Computed values

According to GGA-PBEsol, Al2TeSe4 (I4/m) (under uniaxial strain of -3% in the [110] direction) has a computed band gap of 1.38 eV.

According to PET-MAD-S 1.6 (machine-learned potential), Y5LaN6 (C2/m) (remark: without LO-TO splitting) has a top optical phonon of 541 cm-1.

According to GGA-PBEsol, SrLi2 (P6/mmm) has a density of 1.722 g/cm³, a mean distance to the nearest neighbour of 3.231 Å, a lattice constant a of 5.225 Å, a lattice constant c of 4.140 Å and a mean distance from the Li site to its 3 nearest neighbours of 3.017 Å.

At the GGA-PBEsol level, InGa5Bi6 (P3m1) (at 4 GPa) (remark: without LO-TO splitting) shows a top optical phonon of 203 cm-1.

According to r²SCAN, CsKScInCl6 (R3) has a volume of 32.0 Å³/atom.

At the SCAN+rVV10 level, Al2NP (R3m) (ε_biax = -1.2% in the (0001) plane) shows an energy relative to the unstrained cell of 3.707 meV/atom and a mean in-plane stress, positive in tension of -3.289 GPa.

According to SevenNet-l3i5+D3(BJ) (machine-learned potential), BaTiAs2O8 (C2/m) has a volume of 15.0 Å³/atom.

According to r²SCAN, Rb2ZrBr6 (I4/m) has an energy of formation of -1.99 eV/atom.

According to HSE, ScRuGa5 (P4/mmm) has a density of states within about 0.2 eV of the Fermi level of 0.283 states/eV per atom, a shear modulus (Hill average) of 49.02 GPa, a Young's modulus (Hill average) of 126.8 GPa, an elastic constant C11 of 183.9 GPa, an elastic constant C12 of 31.34 GPa and an elastic constant C13 of 82.77 GPa.

At the EAM (force field) level, Ti2MoNi (P4/mmm) (remark: without LO-TO splitting) shows a top optical phonon of 256 cm-1.

According to GGA-PBEsol, Ga5AlP3As3 (P3m1) has a lowest optical phonon at the zone centre (negative if imaginary) of 42.05 cm⁻¹, a mean lattice thermal conductivity at 300 K of 25.16 W/(m K), a lattice thermal conductivity across the c axis at 300 K of 30.36 W/(m K) and a mean lattice thermal conductivity at 300 K with a single isotope of each element of 25.62 W/(m K).

At the GGA-PBEsol level, Ta4As5P3 (P1) shows a computed band gap of 0.00 eV.